First-principles data

| crystal | system | theory | remark | log₁₀ of the net reaction rate per surface site (s⁻¹) at 150 °C, side reactions ignored | log₁₀ of the net reaction rate per surface site (s⁻¹) at 250 °C, side reactions ignored | log₁₀ of the net reaction rate per surface site (s⁻¹) at 350 °C, side reactions ignored |
|---|---|---|---|---|---|---|
| bare Pt(111) | reaction HfCl4 → HfCl3* + Cl* at a full inhibitor layer of ethanol (bound by EtOH → C2H5O* + ½ H2; 4.2 per nm²), less one molecule per cell,, 1.67 nm² cell, gas at 10 Pa | transition-state theory on rev-vdW-DF2//r²SCAN+rVV10 | not checked against measurements; a lower path may exist; from a constrained structure, not a true saddle; the inhibitors move aside, over an unknown barrier; the product can fall back, so it assumes a further step that takes 1 s; with estimated vibrations | -7.7 | -6.3 | -6.9 |